Computed values

Compound & Symmetry & System & Theory & Remark & Result \\
\hline
Ga₇AlP₄As₄ & R3m, rhombohedral & neutral arsenic vacancy (site 1 of 4), 48-atom supercell & DFT (PBEsol) & - & calculated ε(lowest unoccupied) − ε(highest occupied) 0.000 eV \\
TiPdPb & F-43m, cubic & neutral lead-on-palladium antisite defect, 24-atom supercell & r2SCAN meta-GGA & doubtful: the moment doesn't fit the electron count, so bands are partly filled on this k-mesh & calculated ε(lowest unoccupied) − ε(highest occupied) 0.000 eV \\
In2Ga3P4Sb & P1 & neutral In vacancy (site 1 of 2), 30-atom cell & HSE06 hybrid DFT & - & calculated ε(lowest unoccupied) − ε(highest occupied) 0.000 eV; largest local spin magnetic moment μ_spin 0.505 μB \\
ordered GaAs₀.₇₅Sb₀.₂₅ & Pmm2, orthorhombic & tin-on-arsenic substitution (site 1 of 2), site fraction 1/12 & SCAN+rVV10 & - & calculated ε(lowest unoccupied) − ε(highest occupied) 0.000 eV \\
Sr3HfFe2O9 & P-3m1 & - & HSE06 hybrid DFT & - & calculated ε(lowest unoccupied) − ε(highest occupied) 0.000 eV; largest local spin magnetic moment μ_spin 3.629 μB \\
H2MnSeO5 & C2/c & neutral H vacancy, 36-atom cell & DD-RSH-CAM & not the ground state & calculated ε(lowest unoccupied) − ε(highest occupied) 3.192 eV; cell spin magnetic moment 19 μB; largest local spin magnetic moment μ_spin 4.506 μB \\
Cd₂HgSeTe₂ & Cm, monoclinic & chlorine-on-selenium substitution, site fraction 1/6 & DFT (PBEsol) & - & calculated ε(lowest unoccupied) − ε(highest occupied) 0.000 eV \\
In₃Ga₂P₂As₃ & Imm2, orthorhombic & germanium-on-gallium substitution (next to 4 As), site fraction 1/6 & DFT (PBEsol) & - & calculated ε(lowest unoccupied) − ε(highest occupied) 0.000 eV \\
AgCrTiS₄ & I2₁2₁2₁, orthorhombic & tantalum-on-titanium substitution, site fraction 1/4 & HSE06 hybrid DFT & doubtful: the moment doesn't fit the electron count, so bands are partly filled on this k-mesh & calculated ε(lowest unoccupied) − ε(highest occupied) 0.000 eV; cell spin magnetic moment 11.5 μB; largest local spin magnetic moment μ_spin 3.055 μB \\
CdInSbSe & R3m, rhombohedral & - & r2SCAN+SOC & - & calculated ε(lowest unoccupied) − ε(highest occupied) 0.000 eV \\
2H-indium arsenide & - & - & r2SCAN+rVV10 & - & calculated ε(lowest unoccupied) − ε(highest occupied) 0.185 eV \\
Pb2Sn4S3Se3 & P3m1 & neutral S vacancy (site 2 of 3), 36-atom cell & DFT (PBEsol) & - & calculated ε(lowest unoccupied) − ε(highest occupied) 0.000 eV \\
Cs₂CdS₂ & Ibam, orthorhombic & copper-on-cadmium substitution, site fraction 1/6 & r2SCAN+D4 & - & calculated ε(lowest unoccupied) − ε(highest occupied) 0.425 eV \\
MnAlF₅ & Cmcm, orthorhombic & iron-on-manganese substitution, site fraction 1/6 & DFT (PBEsol) & - & calculated ε(lowest unoccupied) − ε(highest occupied) 0.480 eV \\
In₇P₃As₄ & R3, rhombohedral & oxygen-on-phosphorus substitution, site fraction 1/6 & DFT (PBEsol) & - & calculated ε(lowest unoccupied) − ε(highest occupied) 0.000 eV \\
cubic inverse perovskite Ca₃GeO & - & hydrogen-on-oxygen substitution, site fraction 1/7 & DFT-LDA & - & calculated ε(lowest unoccupied) − ε(highest occupied) 0.000 eV \\
TiVO₄ & Pmc2₁, orthorhombic & bismuth-on-vanadium substitution, site fraction 1/4 & SOGGA & - & calculated ε(lowest unoccupied) − ε(highest occupied) 0.336 eV \\
CdZn₃SnO₆ & R3m, rhombohedral & - & DFT-LDA & - & calculated ε(lowest unoccupied) − ε(highest occupied) 0.000 eV \\
ordered PbSe₀.₅Te₀.₅ & C2/m, monoclinic & indium-on-lead substitution (site 2 of 2), site fraction 1/18 & HSE06 hybrid DFT & - & calculated ε(lowest unoccupied) − ε(highest occupied) 0.000 eV \\
15R-silicon carbide & - & selenium-on-silicon substitution (site 3 of 5), site fraction 1/35 & GFN1-xTB (tight binding) & - & calculated ε(lowest unoccupied) − ε(highest occupied) 1.117 eV \\
MgTlO₆I & P312, trigonal & neutral thallium self-interstitial, 27-atom supercell & optB88-vdW & - & calculated ε(lowest unoccupied) − ε(highest occupied) 0.000 eV \\
In₇P₆Sb & P1, triclinic & neutral antimony self-interstitial, 28-atom supercell & HSE06 hybrid DFT & - & calculated ε(lowest unoccupied) − ε(highest occupied) 0.000 eV \\
Ba2Cd2As3 & C2/m & Cu substituting for Cd (site 2 of 2), 1 in 12 & BLYP+D3 & - & calculated ε(lowest unoccupied) − ε(highest occupied) 0.000 eV \\
In2Ga3AsSb4 & Cm & - & HSE06 hybrid DFT & - & calculated ε(lowest unoccupied) − ε(highest occupied) 0.165 eV \\